Simulation summary

rhombohedral YGaN$_{2}$ (R-3m) | SevenNet-0 (machine-learned potential) | V/N 12.2 Å3/atom
EuMg2Au2 (I4/mmm) | GGA-PBEsol | total magnetic moment per atom 1.41 μB per atom
cubic OsGe (P2$_{1}$3) | HSE | computed energy gap 0.96 eV
orthorhombic HfRuNiSi$_{2}$ (Cccm) | SevenNet-l3i5 (machine-learned potential) | lowest zone-center optical phonon frequency (negative if imaginary) 44.73 cm^-1